Calculated properties

Q: What does DFT-r2SCAN give for Fe₅Ni₄Ge₄ [P-43m]?
A: The calculated density is 7.61 g/cm^3, the energy relative to competing phases is 76 meV/atom, the E_coh per atom is 4.52 eV atom⁻¹ and the DOS at the Fermi level is 0.33 per eV per atom.

Q: What does mBJ give for CdGeP₂ chalcopyrite?
A: The calculated offset of the smallest direct gap above E_g from the modified Becke–Johnson (mBJ) potential is 0.00 eV.

Task: estimate the r²SCAN+U result for LiCoO2 [Cccm].
Answer: calculated density 5.00 g/cm^3, energy relative to competing phases 79 meV/atom and DOS at the Fermi level 0.06 per eV per atom
Measurements on LiCoO2 (layered, R-3m) find a density of 5.1 g/cm³ (theoretical density).

Task: estimate the r²SCAN+U result for Ca₂Fe₃O₇ [R3m].
Answer: formation energy per atom -2.12 eV atom⁻¹